[PBEsol (partly with r2SCAN force constants) + T-matrix and Boltzmann transport] bixbyite diindium trioxide (space group Ia-3, no. 206), carbon interstitial defect, N_defect = 1e20 cm^-3, charge state +4, free-carrier scattering omitted (remark: the same calculation in r2SCAN missed its lab check on dopants that give free carriers; the defect's scattering is probably a little low): reduction in lattice thermal conductivity at 300 K = 37 %, increase in thermal resistivity at 300 K = 46 m K/kW